Calculated properties

bilayer WSSe at the midpoint between AbA/BcB and AbA/CaC stacking (bottom layer Se-W-S, top layer S-W-Se, read upward), in-plane lattice strained +2% along both axes, site letters run upward, cations lowercase and anions uppercase; r2SCAN+rVV10 (remark: not checked against measurements); total energy referenced to the AbA BcB-stacked structure 16.33 meV per unit cell; interlayer spacing d (between the facing atomic planes) 3.183 angstrom
a bilayer of H-MoSTe (Te-Mo-S from the bottom) on H-MoSTe (S-Mo-Te from the bottom) with its upper layer shifted 1/6 of the cell's long diagonal from AbA AbA stacking, sites lettered from the bottom, anions in capitals, AbA BcB is at 1/3; r2SCAN+rVV10 (remark: not checked against measurements); total energy referenced to the AbA BcB-stacked structure 37.48 meV per unit cell; interlayer spacing d (between the facing atomic planes) 4.039 angstrom; electrostatic potential difference (vacuum above minus vacuum below) -2.7 mV